compound & symmetry & method & modulus of elasticity in shear [GPa] & modulus of elasticity [GPa] \\
\hline
Ge$_2$Ni$_3$Sm & #191 & GGA-PBE & 55.2 & 145 \\
AcCmO3 & Pnma & r²SCAN & 53 & 140 \\
GdLuCu$_2$Ge$_2$ & P3m1, No. 156 & r²SCAN & 60 & 148 \\
AlAsO4 & P21/c & GGA-PBE & 137 & 333 \\
Ba$_3$GeO$_9$Si$_2$ & #1 & r²SCAN & 29 & 76 \\
F$_5$MgPdRb & #74 & r2SCAN+rVV10 & 19 & 50 \\
Bi$_4$Pd$_5$Pt & #25 & r²SCAN & 16 & 46 \\
C$_2$S$_2$Th$_3$ & #166 & r2SCAN+rVV10 & 24 & 63 \\
BrCl$_2$Cu$_3$ & #119 & r2SCAN+rVV10 & 9 & 25 \\
AgBaCuO$_4$ & #12 & r²SCAN & 28 & 72 \\
Lu$_2$MgSe$_4$ & #227 & r2SCAN+rVV10 & 22 & 60 \\
LiN$_2$Pa & #141 & r²SCAN & 67.1 & 178 \\
HgSeTe$_2$Tl$_4$ & #45 & r2SCAN+rVV10 & 10 & 26 \\
CdF$_6$Fr$_2$Ni & #194 & r2SCAN+U & 28 & 73 \\
CsF$_6$Sb & #148 & r²SCAN & 7 & 18 \\
O$_6$SrTa$_2$ & #162 & r²SCAN & 47 & 122 \\